DFT results

## reaction RhCp(CO)2* → RhCp(CO)* + CO* on Rh(211)
r²SCAN+rVV10//rev-vdW-DF2 results
remark: the same calculation in rev-vdW-DF2 missed its lab check; a bond is so stretched that an adsorbate may be little more than its pieces; a lower path, on which other bonds change too, may exist; the barrier may be far too high, as the path may not begin at the reactant's lowest pose; it probably has a faster way to split; the slab's lower magnetic state isn't used
activation energy from the adsorbed reactant: 0.71 eV

## gas-phase reaction ZrCl4(NHMe2) → ZrCl4 + HNMe2
a collision-limit estimate on CCSD(T)//PBE0-D3(BJ) results
remark: not checked against measurements
log₁₀ of the upper-bound high-pressure-limit rate coefficient in s⁻¹ at 200 °C: 6.0
log₁₀ of the upper-bound high-pressure-limit rate coefficient in s⁻¹ at 300 °C: 8.1
log₁₀ of the upper-bound high-pressure-limit rate coefficient in s⁻¹ at 400 °C: 9.6

## hydroxylated α-Al2O3(0001), with 15.3 bridging OH per nm², C atom (bonded to H, O and 2 C; C-O 1.41 Å, C-C 1.52 Å) of intact adsorbed Ti(OiPr)4, coverage 0.73 per nm²
r²SCAN+rVV10 results
d_C-H: 1.10 angstrom
z coordinate relative to the highest non-hydrogen atom of the slab without adsorbate: 5.8 angstrom

## AlN(10-10) fully covered with Al–NH₂ and N–H groups (one adsorbate per top-layer Al or N), band of the C-H stretch of CH3 bonded to N (the 2nd highest in wavenumber of 3 such; 2 modes per cell) at the reacting site after the step N-H* + Hf(NEtMe)4 → N-Hf(NEtMe)3* + HNEtMe, cell covering 0.9 square nanometres
rev-vdW-DF2 results
remark: the product may have lower forms
average interatomic distance in the bonds that stretch: 1.110 angstrom

## the gas-phase dissociation TiCl4(CO) → TiCl4 + CO
r²SCAN-D4//ωB97X-D3(BJ) results
remark: not checked against measurements
energy required to break the bond at T = 0 K: 0.03 eV

## cubic indium sesquioxide, interstitial N atom, charge +3, C2 symmetry, local vibrational mode: the 3rd highest of 3
DFT-r2SCAN results
remark: its lab check passed, but had no case like this
harmonic vibrational frequency: 867 cm⁻¹
ν̃_harm (¹⁴N → ¹⁵N at the defect's N): 863 cm⁻¹

## zinc-blende GaAs in F-43m, C on As's site, charge -1, no free-carrier scattering, 1e20 defects/cm³
HSE06 (partly with r²SCAN force constants) + T-matrix and Boltzmann transport results
remark: the same calculation in r2SCAN missed its lab check on dopants that give free carriers; the defect's scattering is probably a little low
lattice thermal conductivity suppression (1 − κL/κL,0) at 300 K: 29 %
defect contribution to the thermal resistivity at 300 K: 8.8 m K/kW

## elementary step CC(O)CHCO* + * → OCCHCO* + C* on Ru(10-11)
harmonic transition-state theory on RPBE//rev-vdW-DF2 results
log10 of the forward rate constant in s⁻¹ at 200 °C: 9.2
log10 of the forward rate constant in s⁻¹ at 300 °C: 10.1
log10 of the forward rate constant in s⁻¹ at 400 °C: 10.7
log10 of the reverse rate coefficient in s⁻¹ per surface site at 300 °C, for unit coverages of the reacting species: 1.8

## OH- and NH-terminated β-Si₃N₄(0001) (6.0 OH/nm², 6.0 NH/nm²), reaction N-H* + MoOF4 → N-MoOF3* + HF, in-plane cell area 1.50 nm², pressure of the gas 10 Pa
transition-state theory on r²SCAN+rVV10 results
remark: this method missed its lab check on sticking probabilities; a lower path may exist; includes a surface proton's move; the slab has a lower form; with estimated vibrations
log10 of the frequency factor for reaction of the adsorbed molecule in s⁻¹ at 250 °C: 13.2
log10 of the first-order rate constant for reaction of the adsorbed species, in s⁻¹, at 250 °C: -8.2

## P6₃mc phase of GaN with 1.39% of its nitrogen atoms replaced by oxygen (6.1×10²⁰ cm⁻³), periodically doped with neutral impurities, r2SCAN cell parameters from before doping, excluding SOC
LAK on r²SCAN geometries results
remark: not checked against measurements
electron–dopant scattering potential (rms matrix element × cell volume) for states 0.40 Å⁻¹ apart and 0.65 eV from the band edge: 160 eV Å³

## an isolated pair of neutral Br and Ru atoms, lowest electronic state found, classical scattering by the repulsive part of the potential, by centre-of-mass energy
scalar-relativistic Hartree-Fock results
remark: not checked against measurements
momentum-transfer cross section at 100 eV: 4.66 Å²
momentum-transfer cross section at 300 eV: 2.98 Å²
momentum-transfer cross section at 1000 eV: 1.61 Å²
momentum-transfer cross section at 3000 eV: 0.844 Å²

## amorphous InGaZnO4 of low density (5.53 g/cm³), O atom (neighbours Ga at 1.82 Å (which has 4 O), Zn at 1.98 Å (5 O), In at 2.14 Å (4 O); 2.4 Å from the defect) at an O vacancy (charge 0; the missing O was bonded to 1 In and 2 Ga; nearest metals Ga at 1.6 Å, In at 1.7 Å, Ga at 2.5 Å, Zn at 3.0 Å and Ga at 3.5 Å), 1 eV broadening, energy scale calibrated to ZnO's measured peak
LAK with a full core hole on r²SCAN geometries results
remark: such values missed their lab check; a learned potential made the glass
leading-edge position of the O K-edge XAS at σ_abs = 0.25 Mb: 531.72 eV
O K-edge XAS centroid (528–548 eV): 538.23 eV
energy of the sole O K-edge XANES peak: 535.0 eV